Simulation summary

With r²SCAN, we obtain for orthorhombic BaGa$_4$Rh [No. 51] a volume of 21.1 A^3/atom.